Pb₃Te₂Br₂ in C2/m, biaxial ε_∥ = +1.5%, (001) plane | HSE06 | calculated band gap 1.59 eV
ordered Cd₀.₇₅Zn₀.₂₅S₀.₂₅Te₀.₇₅ in R3m | HSE06 | calculated band gap 1.15 eV
MnSr₂CdO₅ in Immm | PBEsol+DMFT (remark: not the ground state) | calculated band gap 1.75 eV
C10H6S2 in P-1 | evGW0@r2SCAN | calculated band gap 4.76 eV
CoNi₆Si₇ in P4/mmm | MGGAC | calculated band gap 0.00 eV
Ruddlesden-Popper ZrBa₂O₄, +3% [001] uniaxial strain, lateral dimensions fixed | HSE06 | calculated band gap 4.72 eV
ordered Sr₀.₂Ca₀.₈Ag in P4/mmm, biaxial ε_∥ = +1%, (001) plane | HSE06 | calculated band gap 0.00 eV
W₃S₂Se₄ in P3m1, +1.5% axial strain in the [112̄0] direction | sX-LDA | calculated band gap 0.90 eV
CaCd₃O₄ in Cmmm | PBEsol | calculated band gap 0.16 eV
ordered Mg₀.₅Hg₀.₅S₀.₂₅Se₀.₇₅ in R3m, -1.5% axial strain in the [11̄00] direction | TASK | calculated band gap 0.94 eV
Co₄V₃ZrGe₄ in Pm, using the V₃WCo₄Ge₄ cell parameters | HSE06 | calculated band gap 0.00 eV
ordered Mg₀.₄Cd₀.₆Se₀.₂S₀.₂Te₀.₆ in C222₁ | GW (G₀W₀@r2SCAN) | calculated band gap 2.31 eV
PdNi₃Ba₂P₈ in P4̄m2 | LDA | calculated band gap 0.00 eV
Hf3PtS4Te4 in P2/m, +1% biaxial strain in the (100) plane | MVS | calculated band gap 0.00 eV
ordered Mg₀.₂Cd₀.₈S₀.₄Se₀.₆ in R3m | evGW0@PBEsol | calculated band gap 1.71 eV
Ni₃VTi₂ in R3̄m, +2% axial strain in the [11̄00] direction | vdW-DF2 | calculated band gap 0.00 eV
ordered AlTa₀.₅Nb₀.₅O₄ in Cm, -3% biaxial strain in (100), no Poisson relaxation | HSE06@PBE | calculated band gap 5.86 eV
CaBaPCl in R3m | HSE06 | calculated band gap 2.09 eV
Ag₄LaBa₃ in P4/mmm | HSE12s | calculated band gap 0.00 eV
C₁₈H₁₀Cl₂O₂Se₂ in P2₁/c | DSH | calculated band gap 2.78 eV
C₄H₁₆B₅NO₁₁ in P1 | r2SCAN+D3(BJ) (remark: doubtful: the cell isn't fully relaxed) | calculated band gap 6.13 eV
Na₂CsSbSe₄ in I4̄2m | DD-r2SCANH | calculated band gap 3.45 eV
CuBSSe in Cc, biaxial ε_∥ = +1.6%, (100) plane | HSE06 | calculated band gap 2.39 eV
AsCl₅ in C2/m, pressure: 2 GPa | HSE06+D3 | calculated band gap 2.39 eV